Crystal	Symmetry	System	Functional	Result
ordered Sn0.5Si0.5O2	Cmmm	-	r²SCAN	lattice parameter along the a axis 6.254 angstrom; b-axis length 6.426 angstrom; c lattice constant 2.950 angstrom; crystallographic density D_x 5.903 g cm⁻³; average nearest-neighbor distance 1.834 angstrom; average distance from Si to its 6 nearest neighbors 1.827 angstrom
ordered Cd0.5Hg0.5Ru2P	C2/m	superlattice period 2 + 2	r²SCAN	V/N 15 Å3/atom